At the r2SCAN+rVV10 level, the etch step (*N)2SiF2 + COF2(g) → (*N)SiF3 + *N(COF) (COF2 breaking the Si-N back bond; once the site has reacted with 1 HF; the site also has a dative bond to *NH2) on (0001)-oriented β-Si₃N₄ capped with F and NH at respective areal densities of 6.0 and 6.0 per nm² (1.50 nm² cell) (remark: charges from the smooth valence density) shows a Bader charge of the reacting Si atom at the transition state of 3.19 e, a Bader charge of the reacting N atom at the transition state of -1.96 e, a Bader charge of the reacting C atom at the transition state of 2.11 e and a Bader charge of the reacting F atom at the transition state of -0.64 e.